DFT results

When Ga4AlAs5 [Cm] (-1% uniaxial strain along [010]) is calculated with PW91, the hole mass (harmonic mean over directions) is 0.075 m_e.